Simulation summary

[DD-r²SCAN] monoclinic hafnium(IV) oxide, Hᵢ–C(O) complex, O site, CN = 3 (Hf), d_avg = 2.08 Å, M = 0 μB (q = +1), 1 μB (q = 0) (remark: it has rearranged away from the named sites; a lower electronic state was found; one charge is never the lowest (negative U); such values missed their lab check): lattice relaxation energy in charge state +1, starting from the relaxed structure of charge state 0 = 2.34 eV